bixbyite In2O3, point defect Tc_In, charge +3, spin 1/2, on the In site with 6 O at a mean 2.19 Å, about C2 symmetry, nucleus: In with 5 O at 2.08 to 2.20 Å, 3.48 Å from the atom with the most spin, mean of 2 alike by DD-PBE0 on HSE06 geometries (remark: the sign means little, as η is near 1) → quadrupole coupling eQVzz/h of ¹¹⁵In 79.3 MHz